First-principles data

At the r2SCAN meta-GGA level, VNaCs2I6 (space group P-3m1) (applied [1-100]–[0001] shear of +1.5%) shows a net moment of 0.20 μB per atom.